First-principles data

InTe (indium(II) telluride) [R3m] by PET-MAD-S 1.6+D3(BJ) (machine-learned potential) (remark: without LO-TO splitting) -> highest-frequency Γ mode without LO–TO splitting 207 cm⁻¹
Cd2Zn2S3Te [P3m1] by r²SCAN (remark: without LO-TO splitting) -> highest-frequency Γ mode without LO–TO splitting 323 cm⁻¹
L21 SnPd<sub>2</sub>Y, P = 7.5 GPa by PET-OMAD-S (machine-learned potential) (remark: without LO-TO splitting) -> highest-frequency Γ mode without LO–TO splitting 194 cm⁻¹
alpha-Bi2SeO5 [Aem2], +4.5% biaxial strain in the (001) plane, other dimensions held by r2SCAN+D3(BJ) (remark: without LO-TO splitting) -> highest-frequency Γ mode without LO–TO splitting 811 cm⁻¹
MnCo2In [Fm-3m] by r²SCAN (remark: doubtful: the cells may be in different spin or electronic states, so their differences needn't come from the stated change; without LO-TO splitting) -> highest-frequency Γ mode without LO–TO splitting 247 cm⁻¹
Sr<sub>2</sub>ZnNBi [P2<sub>1</sub>/m] by PET-OMAD-S+D3(BJ) (machine-learned potential) (remark: without LO-TO splitting) -> highest-frequency Γ mode without LO–TO splitting 613 cm⁻¹
AgCuBa<sub>2</sub>N [P4/mmm] by HSE06 (remark: without LO-TO splitting) -> highest-frequency Γ mode without LO–TO splitting 572 cm⁻¹
Zn4SeTe3 [P4/mmm] by HISS (remark: without LO-TO splitting) -> highest-frequency Γ mode without LO–TO splitting 149 cm⁻¹
Al<sub>2</sub>GaInN<sub>4</sub> [C2/m] by MACE-MPA-0 (machine-learned potential) (remark: without LO-TO splitting) -> highest-frequency Γ mode without LO–TO splitting 660 cm⁻¹
Li2Nb2Se3S [P3m1] by MACE-MPA-0 (machine-learned potential) (remark: without LO-TO splitting) -> highest-frequency Γ mode without LO–TO splitting 319 cm⁻¹
LaCaBa<sub>10</sub> [I4/mmm] by MACE-MPA-0 (machine-learned potential) (remark: without LO-TO splitting) -> highest-frequency Γ mode without LO–TO splitting 107 cm⁻¹
B<sub>2</sub>NP [P-4m2], P = 2 GPa by vdW-DF3-opt2 (remark: without LO-TO splitting) -> highest-frequency Γ mode without LO–TO splitting 910 cm⁻¹
ordered Hf<sub>0.5</sub>Zr<sub>0.5</sub>Ni<sub>2</sub> [F-43m] by PBEsol (remark: without LO-TO splitting) -> highest-frequency Γ mode without LO–TO splitting 351 cm⁻¹
CdFr<sub>2</sub>Te<sub>2</sub> [Ibam] by PBEsol (remark: without LO-TO splitting) -> highest-frequency Γ mode without LO–TO splitting 153 cm⁻¹
ordered Mo<sub>0.25</sub>W<sub>0.75</sub> [Immm] by SevenNet-l3i5 (machine-learned potential) (remark: without LO-TO splitting) -> highest-frequency Γ mode without LO–TO splitting 214 cm⁻¹
orthorhombic platinum monosilicide, biaxially strained by +3% in the (100) plane by r²SCAN (remark: without LO-TO splitting) -> highest-frequency Γ mode without LO–TO splitting 394 cm⁻¹